Formula; Space group; Theory; net magnetic moment μ [μ_B/atom]
CeBi₆O₁₂; No. 2; r²SCAN; 0.00
Al₅Si₃; No. 74; r²SCAN; 0.00